{"compound": "monoclinic HfO2", "space_group": "P21/c", "system": "interstitial Hf, charge +3, spin 1/2, about C1 symmetry, nucleus: Hf with 7 O at 2.00 to 2.33 Å and 1 Hf at 2.56 Å, 2.56 Å from the atom with the most spin", "method": "r²SCAN on HSE06 geometries", "remark": "hardly checked against measurements for such a metal; the orbital term is left out, and may be large; the isotropic part lacks core polarization", "isotropic component of the ¹⁷⁷Hf hyperfine tensor [MHz]": 18.5, "axial hyperfine constant b of hafnium-177 with A∥ = a + 2b [MHz]": 12.8}